Ca4IrCu(001) surface (No. 15), 5.3 Å slab | HISS | work function Φ: 2.55 eV
CuSiO3 (No. 51) | LAK (remark: not the ground state) | highest spin magnetic moment among all atomic sites: 0.720 μB
Ag2WSe4, vanadium substituting for W in a sheet, 1 in every 4 substituted | N12-SX (remark: doubtful) | total spin moment m_s of the cell: 1 μB
Sr2CuO2Cl (R-3m), neutral Sr interstitial, 24-atom cell | DFT-r2SCAN | largest displacement of a host atom: 0.897 Å